First-principles data

rev-vdW-DF2 run on atomic N adsorbate/Ru(0001) system finished: nearest surface Ru distance from adsorbate N = 1.92 Å